Calculated properties

With vdW-DF-cx, we obtain for Mo2S3 (P2_1/m, no. 11) a spin magnetic moment μ_S on the molybdenum atom of 0.00 μB.
With OFR2, we obtain for Mo5Ge3 (P63/mcm) a spin magnetic moment μ_S on the molybdenum atom of 0.00 μB.
With r²SCAN0, we obtain for MoF5 (C2/m) a spin magnetic moment μ_S on the molybdenum atom of 0.48 μB.
Calculations on Mo2N (I4_1/amd, no. 141) with rVV10 yield a spin magnetic moment μ_S on the molybdenum atom of 0.00 μB.
Calculations on delta-MoN (P6_3mc, no. 186) with B3LYP yield a spin magnetic moment μ_S on the molybdenum atom of 0.00 μB.
With AM05, we obtain for red bronze KMo3O9 (C2/m, no. 12) a spin magnetic moment μ_S on the molybdenum atom of 0.00 μB.
With r2SCAN, we obtain for GaMo4S8 (F-43m, no. 216) a spin magnetic moment μ_S on the molybdenum atom of 0.18 μB.